Al4NP3 (R3m), (11-20) surface, 3.7-Å-thick slab
functional: DFT (LDA)
valence band maximum below the vacuum level: 6.09 eV

Ba3O9TaZr2 (P-3m1), V_O^× (next to 2 Zr), 30-atom supercell, elemental reference states
functional: SCAN+rVV10
remark: doubtful: it includes the strain energy of another functional's geometry
E_f: 7.29 eV

Cr3Te8Ti (R-3m), sheet, 1-layer
functional: PET-OMat-S (machine-learned potential)
remark: doubtful: it includes the strain energy of another functional's geometry
ΔE_f: -0.32 eV per atom

SrInBi2 (P4/mmm), neutral O interstitial, 32-atom cell, from the pure elements
functional: DFT-HSE06
remark: doubtful: it includes the strain energy of another functional's geometry
E_f: -1.80 eV

Sr2Ti2O5 (P4/mmm), neutral O vacancy (site 1 of 2), 36-atom cell
functional: DFT-r2SCAN
average outward breathing displacement of the defect's nearest neighbours: 0.077 Å
displacement d_max of the most displaced host atom: 0.077 Å

CaGaIrSn (Cmc2_1), (110) surface, 11.8-Å-thick slab
functional: r²SCAN+SOC
remark: doubtful: it includes the strain energy of another functional's geometry
surface formation energy: 1.20 J m⁻²

CdMgTe3Zn (Imm2)
functional: HSEsol+SOC
theoretical energy band gap: 1.74 eV

ordered Ba0.8Ca0.2Te, (11-20) film, parent-cubic {110} orientation, thickness of about 10 Å, with replacement of the outermost barium by strontium
functional: HISS
theoretical energy band gap: 2.57 eV

Co4PSi3Y2 (P4mm), V_Si^× (site 3 of 3), 40-atom simulation cell
functional: DFT-HSE06
remark: doubtful: the average over energy may be far from the value at the Fermi level itself, and can even change the other way
spin polarization near E_F: 5.81 %

SnGeTe2 (Pmc21)
functional: r²SCAN+rVV10
average volume per atom: 30.3 A^3/atom

AgAlPdPt (P4mm), Ge_Al, site fraction 1/8
functional: DFT-HSE06
DOS near E_F (about ±0.4 eV): 0.228 states/eV per atom

Ti3SiO8 (Pm), Bi substituting for Ti (site 3 of 3), 1 in 6
functional: r²SCAN+D3(BJ)-ATM
remark: doubtful: it relaxed to a cell whose proportions differ from the given one's by over 8%
total spin moment per cell: 1 μB
highest spin moment of any atom: 0.175 μB

Nb2Te (P4/nmm)
functional: PBEsol+DMFT
largest paramagnetic-state d-shell local moment at long times: 0.130 μB
max. instantaneous d moment: 1.756 μB
quasiparticle mass enhancement: 1.113

CaO4Ti2 (Cmcm), Bi_Ca, site fraction 1/6
functional: MS0
DOS near E_F (about ±0.4 eV): 0.396 states/eV per atom

AuIn6La6NiPt4 (P-62m)
functional: PET-OMat-S (machine-learned potential)
polycrystalline shear modulus in the Voigt-Reuss-Hill approximation: 32.57 GPa
Hill-averaged Young's modulus: 85.77 GPa
elastic stiffness constant C11: 116.0 GPa
elastic stiffness constant C12: 46.24 GPa
elastic stiffness constant C13: 67.12 GPa
elastic stiffness constant C33: 112.3 GPa

Au7Ca (Fm-3m), V_Ca^×, supercell size: 32 atoms, chemical potential limit: Au-rich
functional: DFT-r2SCAN
remark: doubtful
E_f: 0.22 eV